{"formula": "isolated F atom on suspended monolayer h-BN with one B monovacancy", "xc": "HSE06-D3(BJ) on r²SCAN+rVV10 geometries", "remark": "r2SCAN+rVV10 missed the one such barrier measured; only between two bound sites, not for getting free; leaving the opening costs more; partly strain, at r2SCAN+rVV10's lattice constant", "barrier to pass through the sheet from where it lands [eV]": 0.93}
{"formula": "one Rh atom on substrate-free monolayer 1H-MoTe2 with an isolated O_Te point defect in the top Te sublayer", "xc": "HSE06+rVV10 on r²SCAN+rVV10 geometries", "remark": "not checked against measurements; a trap on the path costs more to leave; from below, a trap on the path costs more to leave", "barrier to pass through the sheet from where it lands (from above) [eV]": 0.55, "barrier to pass through the sheet from where it lands (from below) [eV]": 0.71}